{"compound": "monoclinic CoSn2I6", "space_group": "C2/m, no. 12", "system": "fixed CoPb2I6 cell", "method": "DFT-LDA", "theoretical band gap Eg [eV]": 0.00}
{"compound": "monoclinic SnTiO3", "space_group": "P2_1/m, no. 11", "system": "-1.2% equibiaxial strain in (010)", "method": "rVV10", "total energy per atom referenced to zero strain [meV atom⁻¹]": 1.139, "average in-plane stress (tensile positive) [GPa]": -1.055}